{"compound": "BaAuSn", "space_group": "P-6m2, hexagonal", "system": "(11-20) surface plane, 7.3 Å slab", "method": "WC", "electron work function [eV]": 3.0}